DFT results

- amorphous Si₃N₄ with surface densities of 4.3 NH₂ and 4.3 NH per nm², reaction Mo(cht)(CO)3 → Mo(cht)(CO)2* + CO (Mo(cht)(CO)3 = tricarbonyl(cycloheptatriene)molybdenum) at a full inhibitor layer of butanal (bound by butanal → C4H8O*; 0.9 per nm²), A = 1.16 nm² per cell: r²SCAN+rVV10 (remark: an unconfirmed saddle; one patch of a glass that a learned potential made; the slab has a lower form) Mo–N distance between the reacting atoms in the transition state 2.45 Å, Mo–C distance between the reacting atoms in the transition state 2.46 Å
- dried amorphous SiO2, with strained, exposed Si and 1.4 free OH per nm², reaction [C2H6N]* + MoCl5 → Cl* + [C2H6N]MoCl4 at a full inhibitor layer of (dimethylamino)trimethylsilane (bound by SiMe3(NMe2) → SiC3H9* + C2H6N*; 0.7 per nm²), 1.45 nm² cell: r²SCAN+rVV10 (remark: one patch of a glass that a learned potential made; the slab has a lower form) Mo–N distance between the reacting atoms in the transition state 2.05 Å, Cl–Si distance between the reacting atoms in the transition state 2.20 Å, Mo–Cl distance between the reacting atoms in the transition state 2.61 Å, N–Si distance between the reacting atoms in the transition state 2.38 Å